Simulation summary

cubic CoCu (Fd-3m)
functional: DFT-PBEsol
E<sub>f</sub>: 0.1 eV atom⁻¹

cubic BaHg (Pm-3m), biaxially strained by +2% in the (001) plane, cell otherwise fixed
functional: optB86b-vdW
remark: without LO-TO splitting
ω<sub>max</sub>(Γ): 70 cm-1

NiAs-type platinum monobismuthide
functional: PBEsol+SOC
DOS near E<sub>F</sub> (about ±0.2 eV): 0.482 states/eV per atom
average v<sub>F</sub>: 8.114 10⁵ m/s

rhombohedral CLaLuO (R3m), [0001] axis strained by +3%, remaining dimensions unchanged
functional: DFT-PBEsol
softest optical mode frequency at q = 0 (negative if unstable): 76.17 cm-1

Al2CS (P3m1), -1.6% biaxial strain in the (11-20) plane
functional: SCAN
remark: doubtful
hole conductivity effective mass (directional harmonic mean): 0.542 mₑ

monoclinic NbO<sub>8</sub>Ti<sub>2</sub>W (P2/m), -1% equibiaxial strain in (010)
functional: PET-OMAD-S (machine-learned potential)
mean atomic volume: 11 Å3/atom

trigonal Co<sub>6</sub>Ge<sub>2</sub>MgSi<sub>4</sub> (P3m1), +2% equibiaxial strain in (0001)
functional: BLYP
DOS near E<sub>F</sub> (about ±0.4 eV): 0.490 states/eV per atom

rhombohedral Ag<sub>2</sub>BrF (R-3m)
functional: DFT-PBE
E<sub>f</sub>: -0.6 eV atom⁻¹